{"compound": "Au2AgZn", "space_group": "R-3m", "method": "MACE-MPA-0 (machine-learned potential)", "frequency of the lowest Γ-point optical mode (negative values denote imaginary frequencies) [cm⁻¹]": 39.49}
{"compound": "chalcopyrite copper gallium telluride", "method": "r2SCAN+D3(BJ)", "remark": "doubtful", "total (electronic + ionic) dielectric constant": 13.2}
{"compound": "NbNiPt", "space_group": "C2/c", "method": "HSE", "density of electronic states g(E) within roughly 0.2 eV on either side of the Fermi level [states/eV per atom]": 0.526}
{"compound": "zinc oxide", "space_group": "F-43m", "system": "under biaxial strain of +0.8% in the (110) plane", "method": "HSE", "calculated direct gap E_g,dir [eV]": 2.176, "experimental value": "unstrained ZnO (zinc blende, F-43m): band gap 3.27 eV"}
{"compound": "NiCu₂W", "space_group": "Pmmm", "system": "using the WPt₂Ni cell parameters", "method": "HSE", "calculated band gap [eV]": 0.00}
{"compound": "BaLi₂GeO₄", "space_group": "I-42m", "method": "rigid-ion Morse (force field)", "elastic stiffness c44 [GPa]": 23.97, "ν_H": 0.315, "longitudinal sound velocity v_l (polycrystalline) [km s⁻¹]": 5.091, "shear sound speed (polycrystalline) [km s⁻¹]": 2.647, "Debye temperature from elastic constants [K]": 374.9}
{"compound": "CsInRuH6", "space_group": "P312", "method": "optB88-vdW", "calculated band gap [eV]": 2.10}
{"compound": "CoIrGeSi", "space_group": "Pmn2₁", "method": "HSE", "volume per atom [Å3/atom]": 13.3}